Compound; Theory; Remark; Energy barrier for the exchange mechanism with a surface atom [eV]
isolated Co adatom on Mo(110) whose top layer contains Cu at a fraction of 1/4; r2SCAN+rVV10; "not checked against measurements; a lower route may have been missed; functionals disagree on its spin; the added element's arrangement is assumed"; 0.970
isolated Ru adatom on Ta(110) whose top layer contains Pb at a fraction of 1/4; r2SCAN+rVV10; "not checked against measurements; the search for paths was incomplete; a saddle lies slightly off the traced path; a lower route may have been missed; the added element's arrangement is assumed"; 0.937